First-principles data

[r2SCAN] NiSb2O6 [P42/mnm]: energy liberated by reaction with solid Al = 5.19 eV per Al atom, first-step aluminum uptake by weight of starting material = 9.0 %